First-principles data

Formula & Case & Method & Remark & Adsorption energy E_ads (negative = exothermic) [eV] \\
\hline
CO-adsorbed α-cristobalite SiO₂ (101) surface, 4.9 single silanol groups/nm² & coverage 0.61 per nm², intact & RPA@PBEsol//r2SCAN+rVV10 & the same calculation in CCSD(T)-corrected RPA+rSE missed its lab check & -0.15 \\